Computed values

compound & symmetry & system & theory & remark & result \\
\hline
Ba5Se2S2Te & Cm & - & r²SCAN & - & theoretical energy band gap 2.26 eV \\
GaIn3Se2S2 & Pm & atomically thin sheet, 1L & LDA & doubtful & conduction band minimum below the vacuum level 4.88 eV \\
Ni7Pd5 (100) surface & C2/m & t_film = 11.7 Å & GGA-PBEsol & - & DOS within ~0.2 eV of E_F 1.709 states/eV per atom; spin polarization near the Fermi level -78.42 %; largest atomic spin magnetic moment 0.847 μ_B \\
Y2Ni4GeAs3 & P-4m2 & Co substituting for As (5-fold site), 16.7% Co & HSE06 & - & DOS within ~0.4 eV of E_F 0.315 states/eV per atom; spin polarization near the Fermi level -5.51 %; total spin magnetic moment of the cell 3.134 μ_B; largest atomic spin magnetic moment 2.464 μ_B \\